DFT results

BiSe2 (C2/m), +1.5% biaxial strain in the (001) plane by PET-MAD-S 1.6+D3(BJ) (machine-learned potential) → strain energy per atom 3.495 meV/atom, average in-plane normal stress (+ tensile, − compressive) 1.316 GPa
UNi5Al2 (I4/mmm) by MACE-MPA-0 (machine-learned potential) → average volume per atom 13.1 Å^3/atom
Ta2In (I4/mmm) by PET-OMat-S (machine-learned potential) → incompressibility 146 GPa
USbS (P4/nmm) by DFT (r2SCAN) → magnetization M 0.95 μB/atom
InAl6Sb7 (R3) by DFT (r2SCAN) → computed direct band gap 1.726 eV
Y2AuPd3 (P4mm) by TM → computed band-gap energy 0.00 eV
Lu3CuO6 (P-1), uniaxial strain ∥ [010]: +3%, transverse dimensions constant by DFT-PBEsol → strain energy per atom 11.03 meV/atom, σ_uniaxial (tensile > 0) 9.982 GPa
CIN (Pmmn) by SevenNet-l3i5+D3(BJ) (machine-learned potential) (remark: doubtful: it relaxed to a cell whose proportions differ from the given one's by over 8%) → G_Hill 9.89 GPa, VRH-averaged elastic modulus E 25.94 GPa, Poisson's ratio (Voigt–Reuss–Hill average) 0.311